Within MACE-MPA-0 (machine-learned potential), cubic perovskite BaO₃Si (Pm3̄m, cubic) is found to have a polycrystalline longitudinal sound velocity of 7.100 km s⁻¹, a polycrystalline transverse sound velocity of 4.020 km s⁻¹ and a Debye temperature from elastic constants of 592.1 K.
YZrCu2 (Fm-3m) was studied in SevenNet-l3i5 (machine-learned potential), where its polycrystalline longitudinal sound velocity equals 4.262 km s⁻¹, its polycrystalline transverse sound velocity equals 1.958 km s⁻¹ and its Debye temperature from elastic constants equals 245.8 K.
Within PET-MAD-S 1.6 (machine-learned potential), CdF₆Rb₂Zn (Fm3̄m, cubic) is found to have a polycrystalline longitudinal sound velocity of 4.787 km s⁻¹, a polycrystalline transverse sound velocity of 2.516 km s⁻¹ and a Debye temperature from elastic constants of 336.9 K.
Within PBEsol, ordered Hf₂.₅Zr₀.₅C (C2/m, monoclinic) is found to have a polycrystalline longitudinal sound velocity of 4.082 km s⁻¹, a polycrystalline transverse sound velocity of 1.910 km s⁻¹ and a Debye temperature from elastic constants of 244.8 K.
Within PBEsol, Hg₂Mg₂Se₃Te (Fmm2, orthorhombic) is found to have a polycrystalline longitudinal sound velocity of 3.322 km s⁻¹, a polycrystalline transverse sound velocity of 1.539 km s⁻¹ and a Debye temperature from elastic constants of 168.0 K.
As₂In₆PSb₃ (C2/m, monoclinic) was studied in r²SCAN, where its polycrystalline longitudinal sound velocity equals 3.768 km s⁻¹, its polycrystalline transverse sound velocity equals 1.918 km s⁻¹ and its Debye temperature from elastic constants equals 218.4 K.
Within PET-OMAD-S (machine-learned potential), Cu₂LaSc (Fm3̄m, cubic) is found to have a polycrystalline longitudinal sound velocity of 3.638 km s⁻¹, a polycrystalline transverse sound velocity of 1.251 km s⁻¹ and a Debye temperature from elastic constants of 155.7 K.
Within PBEsol, Mo₂Nb₂RhTa (I4mm, tetragonal) is found to have a polycrystalline longitudinal sound velocity of 5.457 km s⁻¹, a polycrystalline transverse sound velocity of 2.575 km s⁻¹ and a Debye temperature from elastic constants of 341.6 K.
Within PET-OMAD-S (machine-learned potential), K2SnNbO6 (Fm-3m) is found to have a polycrystalline longitudinal sound velocity of 7.226 km s⁻¹, a polycrystalline transverse sound velocity of 4.007 km s⁻¹ and a Debye temperature from elastic constants of 562.5 K.
Within SevenNet-0 (machine-learned potential), Co₄GaY (F4̄3m, cubic) is found to have a polycrystalline longitudinal sound velocity of 4.660 km s⁻¹, a polycrystalline transverse sound velocity of 1.726 km s⁻¹ and a Debye temperature from elastic constants of 243.1 K.
LaPdGa2Si (Imm2) was studied in PBEsol, where its polycrystalline longitudinal sound velocity equals 4.783 km s⁻¹, its polycrystalline transverse sound velocity equals 2.540 km s⁻¹ and its Debye temperature from elastic constants equals 319.7 K.
Within PBEsol, Ca3Ag2Zn (Cmmm) is found to have a polycrystalline longitudinal sound velocity of 3.650 km s⁻¹, a polycrystalline transverse sound velocity of 1.856 km s⁻¹ and a Debye temperature from elastic constants of 214.9 K.
TiV₄W (F4̄3m, cubic) was studied in SevenNet-l3i5 (machine-learned potential), where its polycrystalline longitudinal sound velocity equals 5.450 km s⁻¹, its polycrystalline transverse sound velocity equals 2.340 km s⁻¹ and its Debye temperature from elastic constants equals 321.5 K.
In4AlGaP2Sb4 (P1) was studied in PBEsol, where its polycrystalline longitudinal sound velocity equals 4.102 km s⁻¹, its polycrystalline transverse sound velocity equals 2.259 km s⁻¹ and its Debye temperature from elastic constants equals 243.3 K.
Within EAM (force field), AgAuMgZr (F4̄3m, cubic) is found to have a polycrystalline longitudinal sound velocity of 4.126 km s⁻¹, a polycrystalline transverse sound velocity of 1.735 km s⁻¹ and a Debye temperature from elastic constants of 217.1 K.
N₃NbVZr (Cm, monoclinic) was studied in PBEsol, where its polycrystalline longitudinal sound velocity equals 8.429 km s⁻¹, its polycrystalline transverse sound velocity equals 4.838 km s⁻¹ and its Debye temperature from elastic constants equals 732.6 K.
ordered Hf₀.₂₅Ti₀.₇₅P (Pm3̄m, cubic) was studied in PET-OMAD-S (machine-learned potential), where its polycrystalline longitudinal sound velocity equals 6.509 km s⁻¹, its polycrystalline transverse sound velocity equals 3.562 km s⁻¹ and its Debye temperature from elastic constants equals 472.1 K.
Al₂AsGa₂P₂Sb (Cmm2, orthorhombic) was studied in GFN1-xTB (tight binding), where its polycrystalline longitudinal sound velocity equals 5.140 km s⁻¹, its polycrystalline transverse sound velocity equals 2.719 km s⁻¹ and its Debye temperature from elastic constants equals 317.3 K.
NiPd₄ (Immm, orthorhombic) was studied in PBEsol, where its polycrystalline longitudinal sound velocity equals 5.010 km s⁻¹, its polycrystalline transverse sound velocity equals 2.371 km s⁻¹ and its Debye temperature from elastic constants equals 330.7 K.
Within PBEsol, TiNbMo (Imma) is found to have a polycrystalline longitudinal sound velocity of 5.789 km s⁻¹, a polycrystalline transverse sound velocity of 2.755 km s⁻¹ and a Debye temperature from elastic constants of 356.9 K.
Within PBEsol, Cd₃HgS₃Te (Pc, monoclinic) is found to have a polycrystalline longitudinal sound velocity of 3.593 km s⁻¹, a polycrystalline transverse sound velocity of 1.638 km s⁻¹ and a Debye temperature from elastic constants of 183.4 K.
Within PBEsol, AlRu₃Ta₂ (Cmmm, orthorhombic) is found to have a polycrystalline longitudinal sound velocity of 5.490 km s⁻¹, a polycrystalline transverse sound velocity of 2.768 km s⁻¹ and a Debye temperature from elastic constants of 377.0 K.
Within PET-OMAD-S (machine-learned potential), half-Heusler AsIrZr (F4̄3m, cubic) is found to have a polycrystalline longitudinal sound velocity of 4.521 km s⁻¹, a polycrystalline transverse sound velocity of 2.117 km s⁻¹ and a Debye temperature from elastic constants of 266.2 K.
Within PBEsol, ordered SrBr₁.₇₅Cl₀.₂₅ (Pm, monoclinic) is found to have a polycrystalline longitudinal sound velocity of 2.877 km s⁻¹, a polycrystalline transverse sound velocity of 1.566 km s⁻¹ and a Debye temperature from elastic constants of 161.5 K.
AlCo₄Ti (F4̄3m, cubic) was studied in MACE-MPA-0 (machine-learned potential), where its polycrystalline longitudinal sound velocity equals 6.394 km s⁻¹, its polycrystalline transverse sound velocity equals 3.189 km s⁻¹ and its Debye temperature from elastic constants equals 463.4 K.
Within PET-OMAD-S (machine-learned potential), AlPbPt (F4̄3m, cubic) is found to have a polycrystalline longitudinal sound velocity of 3.331 km s⁻¹, a polycrystalline transverse sound velocity of 1.123 km s⁻¹ and a Debye temperature from elastic constants of 138.1 K.
Within PET-OMat-S (machine-learned potential), MnRuTa₂ (Fm3̄m, cubic) is found to have a polycrystalline longitudinal sound velocity of 4.931 km s⁻¹, a polycrystalline transverse sound velocity of 2.343 km s⁻¹ and a Debye temperature from elastic constants of 316.9 K.
Within PBEsol, Au₂CsRbSe₄Te₂ (C2, monoclinic) is found to have a polycrystalline longitudinal sound velocity of 2.160 km s⁻¹, a polycrystalline transverse sound velocity of 1.156 km s⁻¹ and a Debye temperature from elastic constants of 122.3 K.
Zr2Ti2SiGe (Imma) was studied in HSE06, where its polycrystalline longitudinal sound velocity equals 6.286 km s⁻¹, its polycrystalline transverse sound velocity equals 3.425 km s⁻¹ and its Debye temperature from elastic constants equals 436.1 K.
Within PET-OMAD-S (machine-learned potential), In₃Mg (Pm3̄m, cubic) is found to have a polycrystalline longitudinal sound velocity of 2.935 km s⁻¹, a polycrystalline transverse sound velocity of 1.164 km s⁻¹ and a Debye temperature from elastic constants of 136.4 K.
C₃Ge₂Si₃Sn₄ (Cm, monoclinic) was studied in PET-OMat-S (machine-learned potential), where its polycrystalline longitudinal sound velocity equals 5.111 km s⁻¹, its polycrystalline transverse sound velocity equals 2.908 km s⁻¹ and its Debye temperature from elastic constants equals 353.8 K.
Al4Se3S3 (P1) was studied in PBEsol, where its polycrystalline longitudinal sound velocity equals 4.315 km s⁻¹, its polycrystalline transverse sound velocity equals 2.562 km s⁻¹ and its Debye temperature from elastic constants equals 297.1 K.